{"formula": "hydrogenated amorphous silicon, with 10% H (modelled as H12Si108)", "case": "reaction Si-H + CH3OH → Si-OCH3 + H2 of one molecule with one Si-H bond, at one 1.49 Å bond picked for a low product, with the attacked Si bonded to 1 H and 3 Si, and the leaving H to 1 Si, at the transition state", "xc": "r2SCAN+rVV10", "remark": "a learned potential made the glass", "Bader effective charge of the Si being attacked [e]": 0.97, "partial charge (Bader) on the leaving H [e]": -0.53, "net Bader charge on the reacting molecule's O [e]": -1.30, "net atomic charge of the transferred H from Bader analysis [e]": 0.48}
{"formula": "non-crystalline Hf₂Si₂O₅N₂", "case": "reaction Si-O + H2 → Si-H + H-O of one molecule with one Si-O bond, selected typical bond: 1.63 Å, target Si coordination: 1 O and 3 N, leaving O coordination: 2 Si, bond angle at that O: 132°, reported for the reaction's final state", "xc": "r2SCAN+rVV10", "remark": "a learned potential made the glass; the attacked bond doesn't fully break", "Bader effective charge of the Si being attacked [e]": 3.05, "partial charge (Bader) on the leaving O [e]": -1.58, "Bader charge on the attacking H atom of the molecule [e]": -0.69, "net atomic charge of the transferred H from Bader analysis [e]": 0.67}
{"formula": "non-crystalline Al₂SiO₅", "case": "reaction Si-O + H2 → Si-H + H-O of one molecule with one Si-O bond, TS, typical Si–O bond of 1.62 Å, attacked Si: 5 O, leaving O: 1 Si, 2 Al at 93°, 132° to the bond", "xc": "r2SCAN+rVV10", "remark": "a learned potential made the glass; other bonds change too; the attacked bond doesn't fully break", "Bader effective charge of the Si being attacked [e]": 3.24, "partial charge (Bader) on the leaving O [e]": -1.51, "Bader charge on the attacking H atom of the molecule [e]": -0.70, "net atomic charge of the transferred H from Bader analysis [e]": 0.57}
{"formula": "carbon-bridged OSG (SiCOH) with bridging CH₂:O = 1:3 (model Si₃₂C₁₆O₄₈H₃₂)", "case": "reaction Si-C + CH3OH → Si-OCH3 + H-C of one molecule with one Si-C bond, one representative bond, no molecule present yet, d(Si–C) = 1.86 Å, attacked Si bound to 2 O + 2 C, leaving C to 2 H + 2 Si, angles to the bond at C = 108°, 110°, 118°", "xc": "r2SCAN+rVV10", "remark": "the glass is a bond-switching model", "Bader effective charge of the Si being attacked [e]": 3.04, "partial charge (Bader) on the leaving C [e]": -1.41}
{"formula": "amorphous hydrogenated silicon-rich nitride (SiN:H) with 13 atomic percent hydrogen (simulation cell Si₅₂N₅₆H₁₆)", "case": "reaction Si-Si + HCl → Si-Cl + H-Si of one molecule with one Si-Si bond, at one 2.41 Å bond picked as typical, with the attacked Si bonded to 1 H, 2 N and 1 Si, and the leaving Si to 3 N and 1 Si at angles of 107°, 110° and 111° to the bond, before the molecule comes", "xc": "r2SCAN+rVV10", "remark": "the glass is a bond-switching model", "Bader effective charge of the Si being attacked [e]": 2.14, "partial charge (Bader) on the leaving Si [e]": 2.39}